Crystal, Symmetry, Case, Theory, Remark, Result
amorphous SiO₂ surface at a coverage of 4.1 OH per nm², -, "N atom (in a molecule with no bond to the surface; bonded to 2 C and Si; accepting an H bond from O) of intact adsorbed SiMe3(NEt2), adsorbate coverage of 0.69 per nm²", PBEsol ΔSCF on r2SCAN+rVV10 geometries, "its lab check passed, but had no case like this; one small patch, and a learned potential made the glass; the surface is metastable, as it has a lower form; at best metastable, as a reacted form is lower", BE(N 1s) relative to E_vac of the surface prior to adsorption (single-line experimental calibration) 404.44 eV
Cu, Fm-3m, "cleavage through a sheet of Te on Cu sites in the (111) plane, 4.52 Te per nm² or 1 per 4 primitive cells of the plane, neutral cell, cut between atomic planes 2.06 Å apart", DFT (r2SCAN), -, unrelaxed cleavage energy at full separation 1.757 J m⁻²
the gas-phase dissociation ZnHBr⁻ → ZnH + Br⁻, -, -, ωB97M-V//ωB97X-D3(BJ), not checked against measurements, E_diss at 0 K 1.13 eV
amorphous InGaZnO4, -, "interstitial H (charge 0; as H on metal; nearest metals Zn at 1.7 Å, Ga at 2.2 Å, Zn at 2.8 Å, Ga at 2.8 Å and Ga at 3.0 Å)", LAK on r2SCAN geometries, not checked against measurements; a learned potential made the glass; this form is never the stable one in HSE06, "rms EPR linewidth ΔB_rms (whole pattern, In, Ga and H hyperfine structure) 15.2 mT; standard deviation of the full EPR spectrum due to In, Ga and H hyperfine splittings excluding the largest-contributing nucleus 4.4 mT; PR_spin (fraction of cell, ≈170 atoms) 0.032"
gas-phase dissociation SiH(NMe2)2 → Si(NMe2)2 + H, -, -, B2GP-PLYP-D3(BJ)//ωB97X-D3(BJ), not checked against measurements, BDE at 0 K 1.83 eV
B2 ScAl, "Pm3̄m, #221", r2SCAN-relaxed structure, PBEsol + Boltzmann transport with a constant mean free path, the same calculation in r2SCAN missed its lab check, low-field ordinary Hall constant at 295 K (positive if hole-like) -0.888 ×10⁻¹⁰ m³/C
PFO(ads) → PO(ads) + F(ads) on the Mo(110) surface, -, -, rev-vdW-DF2, not checked against measurements, "reaction energy E_rxn, non-interacting separate adsorbates -0.73 eV"
reaction Zn(N(CH3)2)(C2H5)* → Zn(C2H5)* + N(CH3)2* on W(110), -, -, rev-vdW-DF2, "this method missed its lab check; no saddle, as the path falls straight to the products; the top lies below the separated reactants or products", "proposed-path barrier height above the adsorbed initial state -0.09 eV; highest energy on the proposed pathway, relative to the vapour-phase reactant -2.87 eV"
an interstitial O2 molecule in amorphous In-Ga oxide (In:Ga = 1:2), -, "at a site beside a void where it rests at charge 0 as a triplet O2 molecule, with O bonded to In at 2.61 Å, and O bonded to no metal", HISS, "a learned potential made the glass; not checked against measurements, and a related check on crystals missed; one site in one model", (0/2-) transition level below the conduction band 1.19 eV; (0/-) acceptor level below the conduction band 1.23 eV; (-/2-) double acceptor level below the conduction band 1.15 eV
the hcp Ru(0001) / about 10 Å of melt-quenched Ta2N / hcp Ru(0001) junction, -, "the lowest in energy of 3 small samples, listed from the bottom up, close-packed rows parallel", RPBE, the same calculation in r2SCAN missed its lab check; a learned potential made the glass; the film is partly ordered, "rigid work of separation at the weakest rigid cut 3.99 J m⁻²; relaxed W_sep at the weakest rigid cut 2.94 J m⁻²; rigid W_sep between the lower Ru and the Ta₂N 4.70 J m⁻²; rigid-cut work of separation, Ta₂N/upper Ru 4.51 J m⁻²"
diamond-cubic Ge, "Fd3̄m, #227", "point defect Ir_Ge, total magnetization (μB): 1 for q = 0, 0 for q = -1", DD-r2SCAN, the spin is unsure; such values missed their lab check, "E_rel (q = 0, from the q = -1 geometry) 0.16 eV; Huang–Rhys factor in charge state 0, starting from the geometry of charge state -1 19; effective harmonic phonon energy of the q = 0 potential energy curve in the 0/-1 configuration coordinate diagram 9 meV; E_rel (q = -1, from the q = 0 geometry) 0.14 eV; Huang–Rhys factor in charge state -1, starting from the geometry of charge state 0 13; effective harmonic phonon energy of the q = -1 potential energy curve in the 0/-1 configuration coordinate diagram 11 meV"
m-HfO₂, -, "N_O-Al_Hf, lowest formation energy configuration for each q", hybrid DFT (HSE06), the pair may not be bound; not checked against measurements, "formation energy relative to the unstrained crystal at -1.5% hydrostatic volume strain, charge -2, Fermi energy at the valence band edge 2 meV; formation energy relative to the unstrained crystal at +1.5% hydrostatic volume strain, charge -2, Fermi energy at the valence band edge 27 meV; formation enthalpy change of the defect in charge state -2 with -2% equibiaxial strain in the (001) plane, Fermi energy at the valence-band edge -83 meV; formation enthalpy change of the defect in charge state -2 with +2% equibiaxial strain in the (001) plane, Fermi energy at the valence-band edge 28 meV; ΔEf (q = -2, EF = E_VBM) at -1% strain under uniaxial stress along [100] 82 meV; ΔEf (q = -2, EF = E_VBM) at +1% strain under uniaxial stress along [100] -80 meV"
gaseous Ti(SH)4, -, name: tetrakis(sulfanyl)titanium, CCSD(T)//ωB97X-D3(BJ), not checked against measurements; a large triples correction, adiabatic electron affinity (EA_a) 2.32 eV; vertical electron detachment energy of the anion 2.70 eV
rearranged NH₂/NH-terminated amorphous Si₃N₄ after replacement of 1.7 NH₂/nm² with F, -, surface area of 1.16 nm² per cell, r2SCAN+rVV10, from a provisional projection; one patch of a glass that a learned potential made, "mean F-Si ICOHP for added F bonded to 1 Si -8.35 eV; mean ICOBI per F–Si bond, added F with 1 Si neighbours 0.61"
InF₃ (011̄2) surface, -, "reaction In* + 3 F* + 2 Sn(acac)2(g) → In vacancy + InF(acac)2(g) + 2 SnF(acac)(g) at a top In atom (originally bonded to 6 F), surface area of 1.17 nm² per cell", rev-vdW-DF2//r2SCAN+rVV10, r2SCAN+rVV10 missed its lab check on which materials etch, overall ΔE per removed atom 2.72 eV
L12 Al₃Sc, -, point defect Zr_Sc, RPBE, not checked against measurements, trace of the relaxation volume tensor -0.7 Å^3; slope of the defect formation energy versus biaxial strain in the (001) plane (tensile positive) 5 meV/%; strain derivative of the defect formation energy under uniaxial tension along [100] 2 meV/%
reaction Rh(acac)3(g) + 12 O2(g) → Rh(s) + 15 CO2(g) + 21/2 H2(g), -, acac: acetylacetonate, rev-vdW-DF2, "this method missed its lab check, putting depositions too far uphill", "E_elec(products) − E_elec(reactants) -45.18 eV; ΔrG at 200 °C, pi = 1 bar for every gas -54.20 eV; ΔrG at 300 °C, pi = 1 bar for every gas -55.70 eV; ΔrG at 400 °C, pi = 1 bar for every gas -57.24 eV"
TiSi₂, "Fddd, #70", C at a vacancy trap on the Si sublattice, RPBE on rescaled r2SCAN geometries, not checked against measurements, log10 of the vacancy concentration per host atom required to trap 50% of the C at 100 °C -18.9; log10 of the vacancy concentration per host atom required to trap 50% of the C at 400 °C -10.7; log10 of the vacancy concentration per host atom required to trap 50% of the C at 800 °C -6.9
H₃PO₄-assisted hydrolysis of the B-O bond in B(OH)F-OSi(OH)₃ (a borosilicate glass cluster model) in aqueous solution, -, "explicit solvation by 3 further H2O, 1 mol dm⁻³ etchant, by an associative mechanism", LC-ωPBE-D3(BJ)/SMD//B3LYP-D4, this method missed its lab check, "effective activation Gibbs energy at 25 °C (maximum rise above the lowest preceding minimum, reactants and off-path minima included) 62.4 kJ mol⁻¹; log10 of the Eyring rate constant per bond (s⁻¹) at 25 °C and 1 M etchant 1.9"
gas-phase dissociative electron attachment e⁻ + ZrCl3(OMe) → ZrCl3⁻ + OCH3, -, -, r2SCAN-D4//ωB97X-D3(BJ), not checked against measurements; a ground state's spin is unsure, thermochemical threshold Eth(0 K) 3.54 eV
electron-impact fragmentation of TiCl(NH₃) gas into the anion TiCl⁻ and the cation NH₃⁺, -, -, B2GP-PLYP-D3(BJ)//ωB97X-D3(BJ), not checked against measurements; a ground state's spin is unsure, thermochemical threshold Eth(0 K) 10.01 eV
rutile (TiO₂), -, "point defect Hᵢ, charge 0, spin 1/2, about C1 symmetry, nucleus: O with 3 Ti at 1.89 to 2.05 Å, 2.05 Å from the atom with the most spin", hybrid DFT (HSE06), -, smallest-magnitude principal value of the ¹⁷O hyperfine tensor 0.10 MHz; ¹⁷O HFC principal value Aii (second largest in magnitude) 4.92 MHz; largest-magnitude principal value of the ¹⁷O hyperfine tensor 5.83 MHz; A_iso^core(¹⁷O) -0.12 MHz
F atom loss from gaseous HfOF to form HfO, -, -, PBE0-D3(BJ)//ωB97X-D3(BJ), not checked against measurements, BDE at 0 K 5.88 eV
ordered Hf₀.₅Zr₀.₅O₂, "Pc, #7", "Hᵢ-v_O, polar orthorhombic phase, Hf and Zr in alternate (001) planes, charge +1, at a 3-fold site of O, C1 symmetry, local vibrational mode: the 3rd highest of 3", PBEsol at r2SCAN's lattice, the H fills the vacancy; the structure may be metastable in r2SCAN; may lie within the host's longitudinal optical band, harmonic vibrational wavenumber 761 1/cm
cuprite Cu₂O, -, "point defect Naᵢ, at the lowest point of the migration energy curve", DFT-PBEsol, not checked against measurements, "lowest principal value of the elastic dipole tensor for q = +1, EF = E_VBM (positive = expansive) -2.9 eV; intermediate principal value of the force dipole tensor (elastic dipole, positive for dilation of the crystal) in the +1 charge state, EF at the valence band top -2.5 eV; largest elastic dipole eigenvalue at charge +1, Fermi energy at the valence-band maximum (positive if the lattice expands) 2.7 eV"
the reactant complex of the gas-phase reaction MoOF4 + Si(OH)(CH3)(OSiH3)2 → MoO(OSi(CH3)(OSiH3)2)F3 + HF, -, singlet; second reactant: a molecular model of a silanol beside a methyl; surface modeled: a low-k organosilicate, ωB97M-V//ωB97X-D3(BJ), not checked against measurements, relative enthalpy at 298 K (vs. separated reactants) -78.1 kJ mol⁻¹
bare Co(0001), -, "bis(cyclopentadienyl)cobalt adsorbed on a full inhibitor layer of aniline (bound by aniline → C6H6N* + ½ H2; 2.0 per nm²), 1.47 nm² cell", transition-state theory on rev-vdW-DF2//r2SCAN+rVV10, "not checked against measurements; its electronic state is in doubt; the inhibitors move aside, over an unknown barrier; with estimated vibrations", activation energy for molecular desorption from the Arrhenius equation at 250 °C 0.82 eV; log10 of the molecular desorption rate constant in s⁻¹ at 150 °C 6.7; log10 of the molecular desorption rate constant in s⁻¹ at 250 °C 8.6; log10 of the molecular desorption rate constant in s⁻¹ at 350 °C 9.9
H interstitial defect in the vicinity of the monoclinic HfO₂(001)/a-SiO₂ interface, -, "1.5 Å from interface 1 in a-SiO₂, bonded to 1 O for q = +1 and to 1 Hf + 1 Si for q = -1", HISS, "one site in one model; the H stays a proton, with its electrons on the stack's own atoms; the same calculation in HSE06 missed its lab check", effective Hubbard correlation energy U of the defect at charge 0 -2.55 eV
amorphous Ga-Zn-O with Ga:Zn = 1:5, -, "O atom (bonded to 1 Ga and 2 Zn; 3.77 Å from the defect) at interstitial H (charge +1; as a hydroxyl; nearest metals Zn at 2.4 Å, Zn at 2.6 Å, Zn at 2.6 Å, Zn at 3.0 Å and Ga at 3.0 Å)", DFT (r2SCAN), "not checked against measurements; a learned potential made the glass; without the cell's charged background, about 0.2 eV higher per unit of positive charge; with the core hole its sign may differ", "O 1s binding energy shift in the initial-state approximation, relative to the O mean in the pristine film -0.20 eV; O 1s binding energy shift without final-state effects, relative to the same atom in the absence of the defect 0.17 eV"
surface step CH₂CCH* + O* → CHCCH* + OH* on the (101̄1) face of ruthenium, -, -, r2SCAN+rVV10//rev-vdW-DF2, the same calculation in rev-vdW-DF2 missed its lab check, activation barrier with respect to the separately adsorbed reactants 1.53 eV
4H-SiC (0001̄) surface with all dangling bonds capped by H, -, "neutral P atom on Si's site, A = 0.98 nm² per surface cell", r2SCAN+rVV10, -, Bader charge of the P atom (in the second atomic layer) 2.63 e; Bader charge of the P atom (in the fourth atomic layer) 2.51 e; Bader charge of the P atom (in the sixth atomic layer) 2.44 e
diamond cubic Si, -, "point defect Au_Si, total magnetization (μB): 1 for q = 0, 0 for q = -1", hybrid DFT (HSE06), the spin is unsure; such values missed their lab check, "E_rel (q = 0, from the q = -1 geometry) 0.13 eV; Huang–Rhys factor in charge state 0, starting from the geometry of charge state -1 7.5; effective harmonic phonon energy of the q = 0 potential energy curve in the 0/-1 configuration coordinate diagram 17 meV; E_rel (q = -1, from the q = 0 geometry) 0.13 eV; Huang–Rhys factor in charge state -1, starting from the geometry of charge state 0 7.7; effective harmonic phonon energy of the q = -1 potential energy curve in the 0/-1 configuration coordinate diagram 17 meV"